Mg1 Rh2 [Fd-3m], Pt_{Rh} center, 1 out of 16 by WC (remark: doubtful: it includes the strain energy of another functional's geometry) -> substitution energy -0.62 eV
RbMnO4 [Pnma], Re substituting for Mn, 1 in 4 by DFT-HSE06 -> substitution energy -4.60 eV
Al3 As4 In5 Sb4 [R3m], Te_{Sb} center (site 4 of 4), 1 out of 12 by AM05 (remark: doubtful: it includes the strain energy of another functional's geometry) -> substitution energy 0.20 eV
In2Ga5P6As [P1], Pb substituting for In (next to 2 As and 2 P), 1 in 4 by PET-OMat-S (machine-learned potential) -> substitution energy 1.24 eV
Zr3In2Al [P4/mmm], Sn substituting for Al, 1 in 4 by DFT (LDA) (remark: doubtful: it includes the strain energy of another functional's geometry) -> substitution energy -0.03 eV
Pt3 Sn1 Sr2 [R-3m], K_{Sr} center, 1 out of 8 by DFT (LDA) (remark: doubtful: it includes the strain energy of another functional's geometry) -> substitution energy 1.35 eV
Al3 Nb1 Ti2 [Cmmm], Zn_{Al} center (next to 4 Al, 2 Nb and 6 Ti), 1 out of 18 by DFT-HSE06 -> substitution energy 0.57 eV
Cu2 Ni1 Pt1 [I4/mmm], Zn_{Ni} center, 1 out of 8 by DFT-HSE06 -> substitution energy -1.30 eV